First-principles data

r2SCAN predicts that Pt4GeV in P-6m2 (biaxial ε∥ = -1.2%, (0001) plane) has a strain component in the direction normal to (0001) of 1.225 %.